Calculated properties

MACE-MPA-0 (machine-learned potential) predicts that HfZr2TiN4 (C2) has a ΔE_f of -1.74 eV/atom.

SG4 predicts that W4IrRh3 (Fmm2) has a ΔE_f of -0.22 eV/atom.

LDA predicts that CdB2C8N8 (P-3m1) (remark: doubtful: it includes the strain energy of another functional's geometry) has a ΔE_f of 0.34 eV/atom.

r2SCAN+D3(BJ) gives TiV3In2C2 (P3m1) a ΔE_f of -0.55 eV/atom.

HSE06 gives UPtIn (P-62m) (remark: doubtful: it includes the strain energy of another functional's geometry) a ΔE_f of -0.97 eV/atom.

WC predicts that LaMnIn5 (P4/mmm) (remark: doubtful: it includes the strain energy of another functional's geometry) has a ΔE_f of -0.23 eV/atom.

OFR2 predicts that V2Mn3Co (R-3m) (remark: doubtful: it includes the strain energy of another functional's geometry) has a ΔE_f of -0.10 eV/atom.

PBEsol predicts that Ba4AsSe3 (Pm-3m) has a ΔE_f of -1.73 eV/atom.

PBEsol predicts that LaIrSbO6 (P-31c) has a ΔE_f of -1.89 eV/atom.

SevenNet-0+D3(BJ) (machine-learned potential) gives o-SiP a ΔE_f of -0.16 eV/atom. Experimentally, it has a formation enthalpy of -61.9 kJ/mol (298 K).

SG4 gives Ta4MoTe10 (R3m) (remark: doubtful: it includes the strain energy of another functional's geometry) a ΔE_f of -0.33 eV/atom.

r2SCAN+SOC gives Ta3Ru3GeSi2 (P-62m) (remark: doubtful: it includes the strain energy of another functional's geometry) a ΔE_f of -0.57 eV/atom.

PBEsol predicts that BaCa2ScO4F (I4/mcm) has a ΔE_f of -3.24 eV/atom.

WC predicts that Ni2SiSe4 (Fd-3m) has a ΔE_f of -0.26 eV/atom.

r2SCAN predicts that SrGeBr6 (R-3m) has a ΔE_f of -1.30 eV/atom.

OFR2 gives ZrGe2 (P6/mmm) a ΔE_f of -0.10 eV/atom.